NaLiZrF6 in P312
functional: r2SCAN
remark: doubtful
mean electron mass: 6.42 electron masses

Cs₂H₆KN₃ in Cm
functional: PBEsol
mean electron mass: 0.40 electron masses

S₂TeZn₃ in I2₁2₁2₁
functional: r2SCAN
mean electron mass: 0.15 electron masses

Hf₄O₉Sn in C2
functional: AK13
remark: doubtful
mean electron mass: 2.37 electron masses

Sn2HfSiO8 in Imm2
functional: mBEEF
mean electron mass: 0.31 electron masses

Ba₆S₅Te in C2/m
functional: r2SCAN
remark: doubtful
mean electron mass: 0.44 electron masses

rock-salt BrNa in Fm3̄m, uniaxial strain ε = +1% along [110]
functional: rSCAN
mean electron mass: 0.32 electron masses

CaCdCl₂H₂O₂ in P3m1
functional: HSE06
mean electron mass: 0.47 electron masses

Cs₂GeHgS₄ in C2
functional: LAK
mean electron mass: 0.49 electron masses

Ca4SbTe2Cl in I4/mmm
functional: mBEEF
remark: doubtful
mean electron mass: 0.43 electron masses

LaLuSe3 in Pnma
functional: PBEsol
mean electron mass: 0.94 electron masses

Cu₂MgS₄Si in I4̄2m
functional: optB88-vdW
mean electron mass: 0.24 electron masses

BaO₆PbW in P312
functional: PBEsol
mean electron mass: 0.45 electron masses

Pb₃Se₂Sn₃Te₄ in C2/m
functional: r2SCAN
remark: doubtful
mean electron mass: 0.14 electron masses

Ca₄Mg₂SSe₅ in C2/m
functional: r2SCAN
remark: doubtful
mean electron mass: 0.43 electron masses

Cd₃HgS₃Se in Amm2
functional: MS0
mean electron mass: 0.09 electron masses

AsCa₂ClS₂Sr₂ in Imm2
functional: OFR2
remark: doubtful
mean electron mass: 0.43 electron masses

H₂SeSr₂ in P3̄m1
functional: optB88-vdW
mean electron mass: 0.53 electron masses

Lu₂O₇ScTa in Cmcm
functional: PBEsol
mean electron mass: 1.01 electron masses

Ag₂GeMgS₄ in I4̄
functional: PBEsol
mean electron mass: 0.17 electron masses

ScInN2 in I41/amd
functional: r2SCAN
mean electron mass: 0.22 electron masses

Se₂TlY in P6₃/mmc
functional: PBEsol
remark: doubtful
mean electron mass: 0.67 electron masses

ZnIn3PTe2Se2 in P1
functional: BEEF-vdW
mean electron mass: 0.09 electron masses

In₂Na₂Se₃Te in C2
functional: r2SCAN
mean electron mass: 0.24 electron masses

Fr2MnCl6 in Fm-3m
functional: HSE06
mean electron mass: 1.32 electron masses

CsBaCl3 in P4/mbm
functional: r2SCAN
mean electron mass: 0.45 electron masses

Cl₂CuLi₄N in Immm
functional: HSE12s
remark: doubtful
mean electron mass: 0.52 electron masses

Br₂Li₄NNa in R3̄m
functional: PBEsol+D3(BJ)
mean electron mass: 0.31 electron masses

S₄Se₆Sn₃Zr₂ in P3m1
functional: HSE06+D3(BJ)
mean electron mass: 0.48 electron masses

S₂Se₄Sn₂Ti in P3̄m1
functional: r²SCAN+D3(BJ)
mean electron mass: 0.54 electron masses

Ga₄HgP₄Se in R3m
functional: r2SCAN
mean electron mass: 0.11 electron masses

Ag₂AuC₆LiNa₂ in C2
functional: PBEsol
remark: doubtful
mean electron mass: 0.36 electron masses